First-principles data

K3YPu2Se6 [C2/m, no. 12] by r2SCAN+rVV10 -> electric field gradient V_zz at Y 1.22 ×10²¹ V/m², asymmetry parameter η of the Y EFG tensor 0.04